Simulation summary

When Rh(CH3)(PF3)2* dissociation into Rh(PF3)2* and CH3* on Rh(211) is calculated with harmonic transition-state theory on RPBE//rev-vdW-DF2, the log₁₀ of the forward rate constant kf (s⁻¹) at 200 °C is 11.9, the log₁₀ of the forward rate constant kf (s⁻¹) at 300 °C is 12.1, the log₁₀ of the forward rate constant kf (s⁻¹) at 400 °C is 12.3 and the log₁₀(k_−1/s⁻¹), reverse step, per site with θ = 1 for each reacting adsorbate, T = 300 °C is 3.0. We ran PW6B95-D3(BJ)//ωB97X-D3(BJ) on the gas-phase reaction MoOCl4 + B(OH)(OSiH3)2 → Mo(OB(OSiH3)2)(OH)Cl4 (second reactant: a molecular model of boron's hydroxyl; surface modeled: silica) (remark: not checked against measurements) and found that its reaction enthalpy ΔHr (298 K) is 55.8 kJ/mol. We ran DFT-PBEsol on a free-standing 0.46 nm diameter [110] nanowire of Pt [Fm-3m] (3 atoms per repeat, 300 K, current along the wire) (remark: not checked against measurements; functionals differ widely on its moments; its moments gain little, and may vanish with more k-points) and found that its ballistic Landauer conductance at μ − EF = -0.2 eV is 5.06 G₀, its ballistic Landauer conductance at μ − EF = -0.1 eV is 5.58 G₀, its ballistic Landauer conductance at μ − EF = +0.1 eV is 5.34 G₀ and its ballistic Landauer conductance at μ − EF = +0.2 eV is 5.21 G₀. We ran DFT-r2SCAN on an O atom (bonded to 3 Ga; 2.80 Å from the defect) at an O vacancy (charge 0; the missing O was bonded to 1 In and 3 Ga; nearest metals Ga at 1.4 Å, Ga at 1.5 Å, Ga at 2.4 Å, In at 2.4 Å and Ga at 3.2 Å) in amorphous In-Ga-Zn-O (In:Ga:Zn = 1:3:2) (remark: such values missed their lab check; a learned potential made the glass) and found that its ¹⁷O quadrupolar coupling constant C_Q is 5.63 MHz and its quadrupolar asymmetry is 0.30. We ran LAK on r2SCAN geometries on a Ga atom (bonded to 4 O; 3.74 Å from the defect) at interstitial H (charge +1; as a hydroxyl; nearest metals Zn at 2.3 Å, In at 2.6 Å, Ga at 2.7 Å, In at 2.7 Å and In at 2.9 Å) in amorphous In-Ga-Zn-O (In:Ga:Zn = 4:1:1) (remark: such values missed their lab check; a learned potential made the glass; includes a lasting rearrangement of the glass) and found that its ⁷¹Ga quadrupole coupling C_Q (eQV_zz/h) is -12.7 MHz. When the Al_Y defect in cubic Y2O3 [Ia-3, no. 206] (lowest formation energy configuration for each q) is calculated with DFT-HSE06 (remark: not checked against measurements), the defect relaxation volume in charge state -1 at EF = E_VBM is -9.6 Å3 and the relaxation volume of the defect with charge -1, electron chemical potential at the CBM is -14.2 Å3. When an isolated Cu adatom on Co(0001) with 25% Pd in the top layer is calculated with transition-state theory on RPBE (remark: not checked against measurements; the added element's arrangement is assumed), the site-to-site jump frequency per path along the easiest direction at 25 °C is 3.5e+07 s⁻¹, the site-to-site jump frequency per path along the easiest direction at 100 °C is 3e+08 s⁻¹, the site-to-site jump frequency per path along the easiest direction at 250 °C is 3.6e+09 s⁻¹ and the site-to-site jump frequency per path along the easiest direction at 400 °C is 1.4e+10 s⁻¹. When C on N's site next to C on N's site in Si2N2O [Cmc21] (charge +1, spin 1/2, about C1 symmetry, nucleus: C with 3 Si at 1.82 to 1.87 Å, part of the defect and with the most spin) is calculated with r2SCAN on HSE06 geometries (remark: this charge is never the stable one; in a test radical the isotropic part was over 25% off the all-electron value), the ¹³C isotropic hyperfine parameter a_iso is 98.3 MHz and the axial component b of the carbon-13 hyperfine tensor (A∥ = a + 2b) is 60.0 MHz.